Computed values

## BiTeI [P3m1]
r²SCAN+rVV10 results
remark: of the electrons alone, at long wavelengths
index of refraction (n): 3.25
linear birefringence: 0.749

## LiMgPO4 (lithium magnesium phosphate) [Pnma, no. 62]
DFT (r2SCAN) results
remark: of the electrons alone, at long wavelengths
index of refraction (n): 1.61
linear birefringence: 0.0180

## zincospiroffite (Zn2Te3O8)
hybrid DFT (HSE06) results
remark: of the electrons alone, at long wavelengths
index of refraction (n): 1.93
linear birefringence: 0.235

## hexagonal perovskite Ba5Nb4O15
RPBE results
remark: of the electrons alone, at long wavelengths
index of refraction (n): 2.21
linear birefringence: 0.151